Simulation summary

We ran r²SCAN on CuAgC4N6 [Amm2] (-1% biaxial strain in the (001) plane) and found that its CBM effective mass is 0.42 m0.